Computed values

crystal, system, functional, remark, nuclear quadrupole coupling constant C_Q of ¹⁷O [MHz], EFG asymmetry parameter η
low-density non-crystalline InGaZnO4 (mass density 5.24 g/cm³), "O atom (bonded to 2 In and 1 Zn; to 3 In without the defect; 2.59 Å from the defect) at an O vacancy holding one H (charge +1; as H on metal; the missing O was bonded to 1 In and 2 Zn; nearest metals In at 1.9 Å, Zn at 2.2 Å, Zn at 2.3 Å, Zn at 3.3 Å and In at 4.1 Å)", DFT (r2SCAN), such values missed their lab check; a learned potential made the glass; includes a lasting rearrangement of the glass, 6.14, 0.53